DFT results

With r2SCAN, we obtain for Fr2NaFeCl6 (space group Fm-3m) a largest atomic spin magnetic moment of 4.072 μB.

Calculations on scheelite lutetium vanadate(101) surface (13.5 Å thin film) with r2SCAN yield an ionization potential (IP) of 6.35 eV.